First-principles data

Q: What does harmonic transition-state theory on optB88-vdW//rev-vdW-DF2 give for the reaction HCHO* → CH2* + O* on Ru(0001) precovered with 11.8 O per nm² (1.02 nm² cell) (remark: the same calculation in rev-vdW-DF2 missed its lab check on clean surfaces' barriers; the barrier may be too high, as the path starts above the reactants' lowest state; the layer rearranges into a higher form than its reference, and a lower one may exist)?
A: The log10 k$_{fwd}$ (s⁻¹) at 200 °C is -0.1, the log10 k$_{fwd}$ (s⁻¹) at 300 °C is 2.2, the log10 k$_{fwd}$ (s⁻¹) at 400 °C is 3.8, the base-10 logarithm of the per-site reverse rate constant in s⁻¹ at 300 °C and unit coverages is 2.0 and the log10 of the reactive uptake coefficient at 300 °C, excluding site blocking by the layer is -12.2.